Computed values

According to PBE+D3(BJ), MoReSe4 (P-6m2) has a formation energy of -0.39 eV atom⁻¹.

At the WC level, GeC (P6_3/mmc) shows an atomic volume of 10.5 Å³ per atom.